With PBEsol on rescaled r2SCAN geometries (VASP), we obtain for Ir on Ru's site at the intrinsic stacking fault on (111) in Ru (space group Fm-3m) (relative to its site in the bulk) (remark: not checked against measurements) a site energy at 1.1 Å from the fault center (hexagonal stacking) of 0.180 eV, an E_seg (cubic stacking, 3.2 Å from the fault midplane) of 0.053 eV and an E_seg (cubic stacking, 5.4 Å from the fault midplane) of -0.001 eV.
Calculations on the reaction Si (adatom) + Ge (top layer) → Si (top layer) + Ge (adatom) (an adatom's exchange into the top layer) on clean Ge(001)-2×1 (2.56 nm² cell) with transition-state theory on HSE06-D3(BJ)//r2SCAN+rVV10 (remark: not checked against measurements) yield a log10 of k in 1/s for the activated step at a temperature of 300 °C of 7.6, a log10 of k in 1/s for the activated step at a temperature of 400 °C of 8.4 and a log10 of k in 1/s for the activated step at a temperature of 500 °C of 9.0.
With LAK on r2SCAN geometries, we obtain for a Ga atom (bonded to 5 O; 3.52 Å from the defect) at an O vacancy holding one H (charge -1; as H on metal; the missing O was bonded to 3 Ga; nearest metals Ga at 1.7 Å, Ga at 1.9 Å, Ga at 2.2 Å, Ga at 2.7 Å and Ga at 3.2 Å) in amorphous Ga2O3 (remark: such values missed their lab check; a learned potential made the glass; metals trap two of the electrons, and in HSE06 such forms are almost never as stable as charge +1) a ⁷¹Ga quadrupolar coupling constant C_Q of -18.9 MHz.
With ωB97M-V/SMD//B3LYP-D4, we obtain for the intermediate in the aqueous cleavage of the Si-N bond of Si(OH)3-N(CH3)2 (a cluster model of SiCN) by water (3 further explicit waters, in pure water, associative path; at this point: adduct) a Wiberg bond order (WBO) of the silicon–nitrogen bond to the leaving group of 0.39, an IAO charge on the central Si atom of 1.85 e and an intrinsic atomic orbital (IAO) charge of the departing nitrogen of -0.47 e.
Calculations on wurtzite AlN with Mg on 4.17% of the cation sites and Ti on 4.17% of the cation sites (stress-free, one quasi-random Al44Mg2Ti2N48 cell) with r2SCAN+rVV10 yield a mean basal-plane Born effective charge of N (⊥ c) of -2.55 e and a mean Born effective charge of nitrogen parallel to the c axis of -2.72 e.
Calculations on the gas-phase ion-pair formation e⁻ + C5F10O → (CF3)2CFCO⁻ (as loosely held pieces) + CF3⁺ + e⁻ (parent molecule: perfluoro(3-methyl-2-butanone)) with PBE0-D3(BJ)//ωB97X-D3(BJ) (remark: not checked against measurements) yield a thermochemical threshold Eth(0 K) of 10.10 eV.
With HSE06-D3//r2SCAN+rVV10, we obtain for XeF2/Si(100)-p(2×2), clean surface with buckled dimers (coverage 0.85 per nm², reacted: split into Xe (unbound) and 2 × F (on Si), 2 Xe-F bonds opened) (remark: the same calculation in r2SCAN+rVV10 missed its lab check) an adsorption energy of the reacted state relative to the gas-phase molecule (negative if exothermic) of -8.51 eV.
With LAK on r2SCAN geometries, we obtain for an O atom (bonded to 3 In and 1 Zn; 3.09 Å from the defect) at an O vacancy holding two H (charge +2; as one H on metal and a hydroxyl; the missing O was bonded to 4 In and 1 Zn; nearest metals Zn at 2.0 Å, In at 2.3 Å, In at 2.6 Å, In at 2.7 Å and In at 2.8 Å) in amorphous In-Zn mixed oxide with a molar In-to-Zn ratio of 5:1 (remark: such values missed their lab check; a learned potential made the glass) a ¹⁷O QCC (C_Q) of 2.68 MHz.
Calculations on gaseous SbH2Et (name: ethyldihydridoantimony) with ωB97M-V//ωB97X-D3(BJ) (remark: not checked against measurements) yield a vertical ionisation energy (VIE) of 8.97 eV and an IE_ad of 8.50 eV.
Calculations on the gas-phase dissociative electron attachment e⁻ + SiHClBrI → SiHClI + Br⁻ with CCSD(T)//ωB97X-D3(BJ) (remark: not checked against measurements) yield a thermochemical threshold Eth(0 K) of 0.57 eV.
With r2SCAN+rVV10, we obtain for the reaction Si-N + H2S → Si-SH + H-N of one molecule with one Si-N bond in hydrogenated silicon nitride glass (SiN:H, H atomic fraction 20%) represented by Si44N62H26 (cleavage of one typical 1.77 Å bond between the attacked Si (bonded to 1 H, 3 N) and N (bonded to 3 Si, at 106° and 126° to the cleaved bond)) (remark: the glass is a bond-switching model) a ZPE correction to the energy of the reactant complex (relative to the isolated molecule and pristine glass) of 0.15 eV.
With LDA, we obtain for a (100)-oriented TiO2/SnO2 superlattice in the rutile structure (alternating layers 3 and 3 cation planes thick, mechanically free) (remark: not checked against measurements) an E_form from 0.5 rutile-type TiO2 + 0.5 rutile-type SnO2 of 78.1 meV per formula unit.
Calculations on the N(i)–O(i) pair in 4H-SiC (4H polytype, charge +2, spin 1/2, about Cs symmetry, nucleus: C with 4 Si at 1.77 to 1.91 Å, 2.78 Å from the atom with the most spin, mean of 2 alike) with r2SCAN on HSE06 geometries (remark: in a test radical the isotropic part was over 25% off the all-electron value) yield an isotropic ¹³C hyperfine coupling constant of 18.7 MHz and an anisotropic ¹³C HFC A_aniso (A∥ = A_iso + 2A_aniso) of 3.02 MHz.
Calculations on the reaction benzaldehyde → C7H5O* + H* (by C-H scission) on clean (110) facet of W (lateral cell area: 1.13 nm²) with r2SCAN+rVV10 (remark: not checked against measurements) yield a reaction energy to the adsorbed products relative to the separated reactants (annealed surface) of -5.31 eV.
With r2SCAN with HSE06 band edges, we obtain for Ag(Al) in ordered In0.25Al0.75P (space group P-43m, cubic) (chemically ordered alloy) (remark: a further charge may be stable) a most positive stable charge state of 1 e and a lowest stable charge state of -2 e.
Calculations on an O atom (bonded to 3 In and 1 Zn; 2.50 Å from the defect) at interstitial H (charge -1; as H on metal; nearest metals In at 1.8 Å, Zn at 2.0 Å, In at 2.8 Å, In at 2.9 Å and Ga at 2.9 Å) in non-crystalline In–Ga–Zn oxide with [In]:[Ga]:[Zn] = 2:1:1 with r²SCAN (remark: such values missed their lab check; a learned potential made the glass; usually not the lowest form at this charge) yield a ¹⁷O QCC (C_Q) of -2.60 MHz and an electric field gradient asymmetry parameter of 0.83.
With HSE06, we obtain for ZrCu2Zn (space group Fm-3m, cubic) (relaxed using the r2SCAN functional) an areal ballistic conductance for transport normal to the (001) plane of 0.429 ×10¹⁵ S/m², an areal ballistic conductance for transport normal to the (110) plane of 0.452 ×10¹⁵ S/m² and an areal ballistic conductance for transport normal to the (111) plane of 0.464 ×10¹⁵ S/m².
Calculations on As-substituted 3C-SiC (F-43m) at a doping level of 3.0×10²¹ atoms/cm³ (6.25% of C lattice positions) (periodic charge-neutral doping, pristine r2SCAN lattice constants, SOC not included) with LAK on r2SCAN geometries (remark: not checked against measurements) yield an energy of the lowest split conduction-band-edge level in the doped crystal relative to the undoped edge of -0.979 eV, a spectral weight of the lowest level of the split conduction band edge of 32 %, a shift of the second-lowest split CBM level upon doping of 0.049 eV and a spectral weight of the first excited sublevel of the split conduction band minimum (CBM) of 66 %.
Calculations on a Zn atom (bonded to 4 O; 3.47 Å from the defect) at interstitial H (charge +1; as a hydroxyl; nearest metals Zn at 2.5 Å, Zn at 2.5 Å, Zn at 2.7 Å, Zn at 2.9 Å and Zn at 3.2 Å) in amorphous Ga-Zn mixed oxide with a molar Ga-to-Zn ratio of 1:2 with r²SCAN (remark: not checked against measurements; a learned potential made the glass; includes a lasting rearrangement of the glass; without the cell's charged background, about 0.2 eV higher per unit of positive charge; with the core hole its sign may differ) yield an initial-state zinc 1s core-electron binding energy minus its mean value in the film without defects of -0.14 eV and an initial-state Zn 1s core-level shift (CLS) from the same atom's binding energy in the pristine structure of -0.04 eV.
Calculations on Zr5Ni4Al (space group P4/m, tetragonal) (relaxed using the r2SCAN functional) with LAK yield an average carrier speed at the Fermi level of 2.99 ×10⁵ m/s.
Calculations on gaseous WMeF5 with PBE0-D3(BJ) yield a μ of 1.89 D, a highest occupied molecular orbital (HOMO) energy of -9.59 eV, a theoretical energy difference between the LUMO and the HOMO of 5.49 eV, a ZPE correction to the electronic energy of 126.1 kJ mol⁻¹, a S°_298 of 404 J/(mol K) and a harmonic wavenumber of the most intense infrared absorption of 693 cm-1.
Calculations on cyclo[C(CHCH2)CHCH(O)CHCHCH]_ad + O_ad → cyclo[C(CCH2)CHCH(O)CHCHCH]_ad + OH_ad on the (111) surface of Mo with RPBE//rev-vdW-DF2 yield an E_act vs. separately adsorbed reactants of 0.96 eV.
With r²SCAN, we obtain for wurtzite Al0.67Sc0.33N with Be on 8.33% of the cation sites and O on 8.33% of the anion sites (stress-free, one quasi-random Al28Sc16Be4N44O4 cell) (remark: not checked against measurements) an a of 3.258 angstrom and a lattice constant c of 4.968 angstrom.
Calculations on TiSi2 thermal ALD with sequential Ti(C6H6)2 and SiH3Cl pulses on Si-terminated C54-type TiSi2(111) (doses: 10 Pa for 2 s then 100 Pa for 10 s, with 5 s purges) with a mean-field microkinetic model on r2SCAN+rVV10//rev-vdW-DF2 (worse than guessing on published processes) (remark: this model missed its lab check; the model has no sink for the precursor's carbon, so any that stays limits growth; saturation is unsure, as dense layers rebuild the surface; no growth of TiSi2, with solid SiC favoured; that may be false, as this functional puts deposition too far uphill) yield a net growth per cycle (GPC) of Si at 300 °C of 0.00 atoms/nm², a net growth per cycle (GPC) of Ti at 300 °C of 0.00 atoms/nm², a net growth per cycle (GPC) of Si at 400 °C of 0.00 atoms/nm² and a net growth per cycle (GPC) of Ti at 400 °C of 0.00 atoms/nm².
Calculations on the gas-phase reaction BiCl2(NEt2) → BiCl2 + NEt2 with a collision-limit estimate on PBE0-D3(BJ) (remark: not checked against measurements) yield a log₁₀ of the upper-bound high-pressure-limit rate coefficient in s⁻¹ at 200 °C of 0.0, a log₁₀ of the upper-bound high-pressure-limit rate coefficient in s⁻¹ at 300 °C of 3.5 and a log₁₀ of the upper-bound high-pressure-limit rate coefficient in s⁻¹ at 400 °C of 5.9.
Calculations on the initial uptake of HfCl4 after the inhibitor butanethiol (100 Pa; a layer with a one-molecule gap in each cell wherever it stays) on clean Pt(111) surface versus an a-SiO2 surface with 4.1 OH groups per nm² (p_precursor = 10 Pa) with transition-state theory on optB88-vdW//r2SCAN+rVV10 (no better than guessing on published processes) (remark: r2SCAN+rVV10 missed its lab check on sticking probabilities; first steps on ideal surfaces, not a film's selectivity; one patch of a glass that a learned potential made; the limits are for a further step that takes 1 s or no time; the slab has a lower form; this approach missed its lab check on selectivity; uptake on Pt(111) is rough) yield a lower bound on the orders of magnitude by which uptake is faster on Pt(111) than on SiO2 at 150 °C of -7.1, a lower bound on the orders of magnitude by which uptake is faster on Pt(111) than on SiO2 at 250 °C of -8.9, a lower bound on the orders of magnitude by which uptake is faster on Pt(111) than on SiO2 at 350 °C of -10.0, an upper estimate of log10 of the uptake rate on Pt(111) relative to SiO2 at 150 °C of 0.0, an upper estimate of log10 of the uptake rate on Pt(111) relative to SiO2 at 250 °C of 0.0 and an upper estimate of log10 of the uptake rate on Pt(111) relative to SiO2 at 350 °C of 0.1.
Calculations on Cl⁺ fragment ion production via e⁻ + GeCl3(OAc) → GeCl2(OAc) + Cl⁺ + 2e⁻ in the gas phase with ωB97M-V//ωB97X-D3(BJ) (remark: not checked against measurements) yield a thermochemical threshold Eth(0 K) of 16.75 eV.
Calculations on the formation of H⁻ and neutral AlH2(thf) by DEA to AlH3(thf) in the gas phase (thf: tetrahydrofuran) with CCSD(T)//ωB97X-D3(BJ) (remark: not checked against measurements) yield a thermochemical threshold Eth(0 K) of 3.00 eV.
Calculations on As(O) in low quartz (SiO2) with HSE06 yield a nearest-neighbour As–O distance, charge state +1 of 2.11 angstrom, an off-center displacement of As (charge state +1) of 1.11 angstrom, a nearest-neighbour As–Si distance, charge state 0 of 2.23 angstrom, an off-center displacement of As (charge state 0) of 0.83 angstrom, a nearest-neighbour As–Si distance, charge state -1 of 2.18 angstrom and an off-center displacement of As (charge state -1) of 0.87 angstrom.
With GGA-PBEsol, we obtain for Hf0.5Zr0.5O2 in the tetragonal P42/nmc phase (lattice-matched to the polar phase's (111) plane under +1% biaxial strain, own minimum-energy orientation, cation disorder from a single Hf16Zr16O64 SQS) (remark: not checked against measurements) a theoretical energy band gap of 4.2 eV.
With transition-state theory on optB88-vdW//r2SCAN+rVV10, we obtain for the reaction PhPO3H2 → C6H6O3P* + H* (by O-H scission; PhPO3H2 = phenylphosphonic acid) on a-HfO2 slab with 6.7 surface OH per nm² (at a gas pressure of 10 Pa, in a 1.19 nm² simulation cell) (remark: r2SCAN+rVV10 missed its lab check on sticking probabilities; no saddle was found; one patch of a glass that a learned potential made; the product can fall back, so it assumes a further step that takes 1 s) a log10 of the net turnover frequency in s⁻¹ at 150 °C, neglecting competing reactions of 4.3, a log10 of the net turnover frequency in s⁻¹ at 250 °C, neglecting competing reactions of 4.3, a log10 of the net turnover frequency in s⁻¹ at 350 °C, neglecting competing reactions of 2.8 and a log10 of the net turnover frequency in s⁻¹ at 450 °C, neglecting competing reactions of 0.2.
Calculations on an O atom (bonded to 2 Ga and 1 Zn; 2.80 Å from the defect) at an O vacancy holding one H (charge +1; as H on metal; the missing O was bonded to 1 In and 3 Ga; nearest metals Ga at 1.6 Å, Ga at 2.3 Å, In at 2.4 Å, Ga at 2.5 Å and Ga at 3.1 Å) in non-crystalline In–Ga–Zn oxide with [In]:[Ga]:[Zn] = 1:3:2 with r²SCAN (remark: not checked against measurements; a learned potential made the glass; without the cell's charged background, about 0.2 eV higher per unit of positive charge; with the core hole its sign may differ) yield an initial-state oxygen 1s core-electron binding energy minus its mean value in the film without defects of 0.52 eV and an initial-state O 1s core-level shift (CLS) from the same atom's binding energy in the pristine structure of -0.11 eV.